DFT results

r²SCAN gives C1 Cd1 O3 [Cmcm] a bulk elastic modulus of 100 GPa. Experimentally, C1 Cd1 O3 (R-3c) has a bulk modulus of 97 GPa.

PBEsol gives Be1 Co2 Si1 [Fm-3m] a bulk elastic modulus of 247 GPa.